We ran GGA-PBEsol on CaInGe (space group P3m1) (lattice fixed to that of BaInGe) and found that its density of states N(E) averaged over approximately EF ± 0.2 eV is 0.487 states/eV per atom, its avg. Fermi velocity vF is 5.339 10⁵ m/s, its intraband plasma frequency ωp (isotropic average) is 3.683 eV, its bare in-plane plasma frequency ωp,ab is 3.409 eV, its c-axis Drude plasma frequency is 4.176 eV and its ρ0λ averaged over transport directions is 21.35 10⁻¹⁶ Ω m².

We ran DFT-LDA on Sc2HfIn3 (space group P4/mmm) and found that its density of states N(E) averaged over approximately EF ± 0.2 eV is 0.938 states/eV per atom.

When In2AgSn2 (space group P-3m1) is calculated with AM05, the density of states N(E) averaged over approximately EF ± 0.2 eV is 0.389 states/eV per atom.

We ran HSE on Hf2Nb3Pt (space group R-3m) and found that its density of states N(E) averaged over approximately EF ± 0.2 eV is 0.543 states/eV per atom, its arithmetic mean of the Voigt and Reuss shear moduli is 72.33 GPa, its E_Hill is 190.8 GPa, its elastic stiffness c11 is 258.8 GPa, its elastic stiffness c12 is 115.1 GPa and its elastic stiffness c13 is 134.6 GPa.